Simulation summary

SrZnSn(PO4)2 (space group P-1, no. 2) was studied in r2SCAN, where its formation energy equals -2.41 eV per atom. Rb2Nb3Br9 (space group C2/m, no. 12) was studied in r2SCAN+rVV10, where its volume equals 30.0 Å³ per atom. Within r2SCAN, SrRh2O4 (space group Pnma, no. 62) is found to have an electron density of states mass of 1.1 m_e, an effective density of conduction states at 300 K of 2.9e+19 per cm³, a distance to the next conduction band of 0.39 eV, a hole mass of 5.8 m_e, a hole density of states mass of 8.7 m_e and an effective density of valence states at 300 K of 6.4e+20 per cm³. Within r2SCAN+rVV10, C8H12N2O3 (space group P2_1, no. 4) is found to have a mean Bader charge (C) of 0.59 e, a mean Bader charge (H) of 0.13 e, a mean Bader charge (O) of -1.24 e and a mean Bader charge (N) of -1.30 e. Within r2SCAN+U, Li2GeVO5 (space group P4/nmm, no. 129) is found to have a field gradient Vzz (Li) of 0.30 ×10²¹ V/m², a field gradient's asymmetry (Li) of 0.05, a quadrupole coupling size (Li) of 0.291 MHz, a highest NQR line (Li) of 0.146 MHz, a field gradient Vzz (Ge) of -0.009 ×10²¹ V/m² and a field gradient's asymmetry (Ge) of 0.43. Within r2SCAN, Ca2MnRh4Ge3 (space group P-4m2, no. 115) is found to have a states at the Fermi level per eV per atom of its element (Ca 3d) of 0.25, a states at the Fermi level per eV per atom of its element (Mn 3d) of 0.24, a states at the Fermi level per eV per atom of its element (Rh 4d) of 0.35, a states at the Fermi level per eV per atom of its element (Ge 4s) of 0.053 and a states at the Fermi level per eV per atom of its element (Ge 4p) of 0.34. Within r2SCAN, YZr2Zn (space group Immm) is found to have a colour CIELAB (L*) of 79, a colour CIELAB (a*) of 1, a colour CIELAB (b*) of -1 and a colour CIELAB (C*) of 2. Within r2SCAN+rVV10, BaTi8S16 (space group P-3m1, no. 164) is found to have a states at the Fermi level per eV per atom of its element (Ba 5d) of 0.078, a states at the Fermi level per eV per atom of its element (Ti 3d) of 1.05 and a states at the Fermi level per eV per atom of its element (S 3p) of 0.10. C8H7BrO (space group Cc, no. 9) was studied in r2SCAN+SOC, where its valence spin splitting equals 6 meV, its valence spin splitting coefficient α equals 0.07 eV Å and its conduction spin splitting equals 0.00 meV. Within r2SCAN shifted to the HSE06 gap, NaCuAl2Se4 (space group I-42m, no. 121) is found to have a refractive index at 589 nm (across c) of 2.43 and a refractive index at 589 nm (along c) of 2.49. Within r2SCAN, MnPd4Al (space group C2/m, no. 12) is found to have a net magnetic moment of 0.00 μB per atom. Within r2SCAN, Pd2PtCd (space group Cmmm, no. 65) is found to have a unscreened plasma energy of free electrons of 6.09 eV, a least unscreened plasma energy over polarisations of 5.21 eV, a plasmonic quality −ε1/ε2 at 633 nm of 0.66, a sunlight absorbed by an opaque piece of 30 %, a daylight through a 10 nm film of 27 % and a width of hyperbolic range of 0.00 eV. Within r2SCAN+rVV10, VOF3 (space group Pca21) is found to have a mean Bader charge (V) of 2.43 e, a mean Bader charge (O) of -0.66 e and a mean Bader charge (F) of -0.59 e. Within r2SCAN, La6Mg23Sb (space group Fm-3m) is found to have a calculated band gap with spin-orbit coupling of 0.00 eV. Within r2SCAN, LaRhSn2 (space group Cmcm, no. 63) is found to have a states at the Fermi level of 0.45 per eV per atom. Within r2SCAN+U, ZnV2O4 (space group P1, no. 1) is found to have an elastic constant (C11) of 283 GPa, an elastic constant (C12) of 138 GPa, an elastic constant (C13) of 138 GPa, an elastic constant (C22) of 290 GPa, an elastic constant (C23) of 138 GPa and an elastic constant (C33) of 306 GPa.